Computed values

## BiScK₂Te₄ (space group P2/m, #10)
DFT (r2SCAN) results
volume: 35.0 Å³ per atom

## Al₃PAs₂ (space group Imm2, #44)
DFT-LDA results
volume: 21.4 Å³ per atom

## Al₂GaAs₃ (space group P31m, #157)
DFT (r2SCAN) results
volume: 22.8 Å³ per atom

## AgLiPd₂Hf₂ (space group Amm2, #38)
DFT-LDA results
volume: 16.3 Å³ per atom